Compound  Symmetry  Case  Method  Remark  Result
monoclinic HfO2  P21/c, no. 14  nearest-neighbor C_O–V_O pair, on the O site with 4 Hf neighbours at a mean 2.20 Å and the O site with 3 Hf neighbours at a mean 2.08 Å, net spin 1 μB at charge +3 and 0 μB at charge +2, in a metastable form at charge +3  hybrid DFT (HSE06)  it has rearranged away from the named sites; one charge is never the lowest (negative U); the host also self-traps holes; such barriers missed their lab check, and real ones can be far lower  classical capture barrier from the configuration-coordinate curves (hole capture at charge +2) 0.26 eV; Marcus capture barrier (hole capture at charge +2) 0.23 eV
wet-etch step in which aqueous HF cleaves the Si-Si bond of the Si(OH)3-Si(GeH3)3 cluster representing SiGe  -  3 further explicit waters, etchant at 1 mol/L, associative path  ωB97M-V/SMD//B3LYP-D4  this method missed its lab check  electronic energy of the product complex relative to the separated reactants -161.0 kJ/mol
ZnO (P63mc) with Ta on 1.39% of the Zn sites (5.9×10²⁰ cm⁻³)  -  periodic array of neutral dopants, at the undoped r2SCAN lattice, site symmetry 3m  DFT (r2SCAN)  the same calculation in HSE06 missed its lab check; another form is close in energy, and other methods may prefer it  change from spin-orbit coupling in the optical effective mass (undoped host with as many electrons in rigid bands) 0.0 %
three-step Cp2Ni/O2/H2 thermal ALD process for Ni on a Ni(111) surface  -  doses: 10 Pa for 2 s then 100 Pa for 10 s then 100 Pa for 10 s, with 5 s purges  a mean-field microkinetic model on rev-vdW-DF2 (worse than guessing on published processes)  this model missed its lab check; may miss an oxide, with no Hubbard U; the model has no sink for the precursor's carbon, so any that stays limits growth; no sign that the precursor is stable; the precursor may go on decomposing, so the real window may end far lower; the film may be impure; the window has gaps  highest temperature of the ALD window (scanned from 50 to 400 °C) 400 °C
amorphous Al2O3 on amorphous InGaZn4O7  -  O atom (bonded to 3 Al at 1.74 to 1.96 Å; 2.8 Å from the defect's centre; 2.2 Å into the amorphous Al2O3 from the interface) at an O vacancy with added S (charge 0; 0.1 Å into the amorphous Al2O3 from the interface) in a stack  PBEsol ΔSCF on HSE06 geometries  atoms' shifts narrowly missed their lab check; one small model of the interface; includes a wider rearrangement of the stack  core-level O 1s binding-energy shift (relative to the mean line inside the amorphous Al2O3 without the defect) -0.74 eV; initial-state part of the O 1s shift (relative to the mean line inside the amorphous Al2O3 without the defect) -0.45 eV; final-state (screening) part of the O 1s shift (relative to the mean line inside the amorphous Al2O3 without the defect) -0.29 eV
clean TiC(100) surface with an adsorbed Bi_3 cluster  -  unreacted with the surface  r2SCAN+rVV10  this method missed its lab check  energy of the heaped or upright form less the flat-lying form 1.33 eV
wurtzite ZnO  P63mc, no. 186  Ni_i defect, charge +2, 2 unpaired electrons  hybrid DFT (HSE06)  -  distance from Ni to O (the 3 nearest O) 2.05 Å; stretching force constant between Ni and O (the 3 nearest O) 4.2 eV/Å²; distance from Ni to O (the 4th to 6th nearest O) 2.27 Å; stretching force constant between Ni and O (the 4th to 6th nearest O) -0.3 eV/Å²; distance from Ni to Zn (the 3 nearest Zn) 2.39 Å; stretching force constant between Ni and Zn (the 3 nearest Zn) 6.5 eV/Å²
a-In–Ga–Zn–O with cation ratio In:Ga:Zn = 3:2:1  -  O atom (bonded to 2 In and 2 Ga; 3.29 Å from the defect) at interstitial H (charge -1; as H on metal; nearest metals In at 1.8 Å, In at 2.2 Å, Ga at 3.0 Å, Zn at 3.6 Å and In at 3.7 Å)  LAK on r2SCAN geometries  such values missed their lab check; a learned potential made the glass; usually not the lowest form at this charge; includes a lasting rearrangement of the glass  quadrupole coupling C_Q of ¹⁷O 3.12 MHz
ZrO2 in the tetragonal P42/nmc phase with 12.5% scandium and 6.25% tungsten substitution on the cation sublattice  -  stress-free, one quasi-random Zr26Sc4W2O64 cell  DFT-LDA  the same calculation in r2SCAN+rVV10 missed its lab check  energy relative to the polar Pca21 phase -9.5 meV per formula unit
hexagonal La2O3  P-3m1  Sr on La's site next to a vacancy of O, charge 0, spin 1/2, on the O site with 6 La at a mean 2.73 Å, about Cs symmetry, nucleus: La with 6 O at 2.30 to 2.76 Å, 3.93 Å from the atom with the most spin, mean of 2 alike  PBEsol on HSE06 geometries  the isotropic part lacks core polarization  isotropic ¹³⁹La hyperfine coupling a 162 MHz; axial ¹³⁹La hyperfine coupling b (A∥ = a + 2b) 21.3 MHz
wet-etch step in which H3PO4 in water breaks the Si-O bond of the SiO2 cluster model SiF3-OSi(OH)3  -  4 further explicit waters, etchant at 1 mol/L, associative path  LC-ωPBE-D3(BJ)/SMD//B3LYP-D4  this method missed its lab check  Gibbs energy of the reactant complex relative to the separated reactants (25 °C) 11.7 kJ/mol; Gibbs energy of the first transition state relative to the separated reactants (Si-O forms, 25 °C) 22.0 kJ/mol; Gibbs energy of the first intermediate relative to the separated reactants (adduct, 25 °C) 0.1 kJ/mol; Gibbs energy of the second transition state relative to the separated reactants (Si-O forms, 25 °C) 28.3 kJ/mol; Gibbs energy of the second intermediate relative to the separated reactants (adduct, 25 °C) 12.1 kJ/mol; Gibbs energy of the third transition state relative to the separated reactants (H transfer, 25 °C) 22.8 kJ/mol
β-Ga2O3  C2/m, no. 12  nearest-neighbor Ti_Ga–V_O pair, on the Ga site with 6 O neighbours at a mean 2.00 Å and the O site with 4 Ga neighbours at a mean 2.01 Å, net spin 1 μB at charge +2 and 0 μB at charge +1, in a metastable form at charge +1  DD-r2SCAN  one charge is never the lowest (negative U); it has rearranged away from the named sites; the pair isn't bound at some charges; such values missed their lab check  vertical photoionization energy (electron release from charge +1) 3.55 eV
β-Si3N4(0001) with 6.0 NH2 and 6.0 NH per nm²  -  etch step (*N)2SnF2 + HF(g) + H2O(g) → (*N)SnF3···*NH + H2O(g) (HF adding across the Sn-N back bond, with H2O as the proton's relay; once the site has reacted with 1 HF; Sn in place of the reacting Si atom; the site also has a dative bond to *NH2), 1.50 nm² cell  rev-vdW-DF2//r2SCAN+rVV10  r2SCAN+rVV10 missed its lab check on barriers  transition-state energy (relative to the separated reactants) -0.67 eV; reverse barrier (from the adsorbed products) 0.66 eV; overall barrier (largest rise from any state to a later one, desorption included) 0.75 eV
formation of IrH(CO)3* and CO* from IrH(CO)4* on iridium (111) precovered with NH at an areal density of 5.8 × 10¹⁴ cm⁻²  -  1.03 nm² cell  harmonic transition-state theory on r2SCAN+rVV10//rev-vdW-DF2  the same calculation in rev-vdW-DF2 missed its lab check on clean surfaces' barriers; the layer rearranges into a higher form than its reference, and a lower one may exist; an earlier saddle may be higher; may be too fast, as any rise to the separated fragments isn't counted  log10 of the reaction probability per collision from the gas (300 °C, if the layer doesn't block it) 0.0
3C-GaP  -  nearest-neighbor Cd_Ga–S_P pair, charge 0  DFT (r2SCAN)  -  Bader charge of Ga (mean over 3 atoms 3.0 Å from the defect's centre) 0.87 e; Bader charge of P (mean over 3 atoms 3.1 Å from the defect's centre) -0.80 e; Bader charge of P (mean over 2 atoms 4.0 Å from the defect's centre) -0.80 e; Bader charge of P (mean over 3 atoms 4.8 Å from the defect's centre) -0.80 e; Bader charge of Ga (mean over 3 atoms 4.9 Å from the defect's centre) 0.80 e
cleavage of the B–N bond between B(NH2)(OH) and NHB(NH2)2 by HF and H3O⁺ (aq), cluster model of BN  -  3 further explicit waters, etchant at 1 mol/L, its parts already together, associative path  B3LYP-D4/C-PCM  this method missed its lab check; probably overstates the barrier, as another protonated group would leave first; rough, as its top isn't a saddle  Gibbs energy rise at 25 °C (between the two points that set ωB97M-V's barrier) 60.2 kJ/mol
W(110)-(2×1)-O (θ = 1/2, 3-fold hollow sites)  -  surface O atom (bonded to 3 W, and to Ti of the adsorbate; 0.1 Å above the adsorbate-free surface's top heavy atom; one of 2 alike) beside the adsorbed product of the step Ti(NMe2)4 → Ti(NMe2)3* + NMe2*, coverage 0.88 per nm²  r2SCAN+rVV10  the product may have lower forms  shortest bond length O-W 2.04 Å; longest bond length O-W 2.19 Å; bond length O-Ti (to the adsorbate) 2.11 Å
bare Ru(0001) surface  -  band of the rock of CH3 bonded to Al (the lower in wavenumber of 2 such; one mode per cell) at the reacting site after the step AlMe2(OiPr) → AlMe(OiPr)* + Me*, 1.0 nm² cell  rev-vdW-DF2  such values missed their lab check in r2SCAN+rVV10; the product may have lower forms  harmonic wavenumber 601 cm-1
ScF3(100) at its fivefold site  -  reaction Sc* + 3 F* + DME(g) → Sc vacancy + ScF3(DME)(g) (DME = 1,2-dimethoxyethane) at a top Sc atom (originally bonded to 5 F), 1.62 nm² cell  HSE06-D3(BJ)//r2SCAN+rVV10  not checked against measurements; includes a rearrangement of the surface; the vacancy's form may be peculiar to r2SCAN+rVV10  overall reaction energy per atom removed 4.00 eV
gaseous PtMe3(NH2)  -  name: amidotrimethylplatinum  ωB97X-D3(BJ)  -  zero-point energy 3.721 eV
freestanding (111)-oriented HfO2 thin film 6 cation layers thick, cut from the ferroelectric orthorhombic Pca2_1 phase  -  polar axis c, with 1 × (OH⁻ added on the positive face and H⁺ added on the negative face), doped with 1 Si for Hf per 45 Å² cell, dopants in the middle layers  r2SCAN+rVV10  not checked against measurements  mean effective coordination number of Si 4.9; mean bond length of Si 1.789 Å; mean Bader charge of Si 3.20 e; mean change in the bond vectors far from the dopants 0.02 Å
gas-phase dissociative electron attachment e⁻ + Pt(OH)(dmap) → Pt(dmap)⁻ (rearranged) + OH  -  dmap: 1-dimethylamino-2-propoxo  r2SCAN-D4//ωB97X-D3(BJ)  not checked against measurements  thermochemical threshold energy at 0 K 2.84 eV
bare (111) slab of bixbyite-phase Y2O3  -  O atom (in C5H7O2; bonded to C, and to 2 Y of the surface) of reacted acetylacetone (enol) (split into C5H7O2 (on Y) and H (on O)), coverage 0.52 per nm²  r2SCAN ΔSCF on r2SCAN+rVV10 geometries  its lab check passed, but had no case like this; other products may be lower  core-level O 1s binding energy (from the vacuum level of the adsorbate-free surface, calibrated to one measured line) 536.61 eV; core-level O 1s binding-energy shift (relative to the substrate's own line) 2.80 eV; initial-state part of the O 1s shift (relative to the substrate's own line) 2.07 eV; final-state (screening) part of the O 1s shift (relative to the substrate's own line) 0.73 eV
dysprosium(III) oxide (Dy2O3)  Ia-3  Sn on the Dy site, site 8a, first shell 6 × O at 2.28 Å on average, in the dopant's best-case growth limit, with Sn at 0 eV and Dy at -4.95 eV versus their elemental reference phases  r2SCAN with HSE06 band edges  the guest's 4f shell is frozen; not checked against measurements  formation energy with Fermi level at valence band top (charge 0) 1.77 eV; formation energy with Fermi level in mid gap 0.11 eV